DFT results

- tetragonal CaCuGeSi2 in I4mm: DFT-PBEsol cell volume per atom 17.3 Å³ per atom